Calculations on a nanosheet of TiP2O6F2 (space group No. 164) (thickness of 3 layers) with mTASK yield an electron effective mass m* of 1.14 mₑ.
Calculations on InGa5PAs5 (space group Cm) with r2SCAN yield an electron effective mass m* of 0.05 mₑ.
Calculations on BiSb2GaSe6 (space group No. 8) with rVV10 yield an electron effective mass m* of 0.28 mₑ.
Calculations on Sb4TeSe3Br4 (space group No. 156) with optB86b-vdW yield an electron effective mass m* of 0.31 mₑ.
Calculations on aluminum monosulfide (AlS) (space group No. 12) with TASK yield an electron effective mass m* of 0.50 mₑ.
With r²SCAN+D3(BJ), we obtain for a nanosheet of ordered GaTe0.5Se0.5 (space group No. 186) (thickness of 3 layers) (remark: doubtful) an electron effective mass m* of 0.16 mₑ.
With HLE17, we obtain for MgCu2TiS4 (space group I-4) (remark: doubtful) an electron effective mass m* of 1.61 mₑ.
With TASK, we obtain for ordered Ac2Si0.5Ge0.5I2 (space group No. 10) (remark: doubtful) an electron effective mass m* of 0.55 mₑ.
With PBEsol, we obtain for Cu4CaCdSi2Te8 (space group No. 38) an electron effective mass m* of 0.07 mₑ.
Calculations on a nanosheet of ordered W0.8Mo0.2S1.2Te0.8 (space group No. 8) (thickness of 2 layers) with r²SCAN+D3(BJ) yield an electron effective mass m* of 0.62 mₑ.
With r2SCAN, we obtain for BaSrSnO4 (space group No. 36) an electron effective mass m* of 0.39 mₑ.
With HSE06, we obtain for ordered Mg0.25Zn0.25Hg0.5S0.25Te0.75 (space group No. 6) an electron effective mass m* of 0.11 mₑ.
With LDA, we obtain for a sheet of Bi2Sb2STe5 (space group Cm) (2 layers) an electron effective mass m* of 0.09 mₑ.
Calculations on SrNi2F6 (space group No. 162) with optPBE-vdW (remark: doubtful) yield an electron effective mass m* of 5.24 mₑ.
With optPBE-vdW, we obtain for Sr5Ca3Ni2S12 (space group R32) an electron effective mass m* of 0.48 mₑ.
Calculations on CaAlAsO (space group P63mc) with HLE16 yield an electron effective mass m* of 0.38 mₑ.